Simulation summary

| Compound | Space group | Functional | Worst-axis ρ<sub>0λ</sub> [×10⁻¹⁶ Ω m²] |
|---|---|---|---|
| Hf4NiZn3 | P4/mmm | r²SCAN | 98.6 |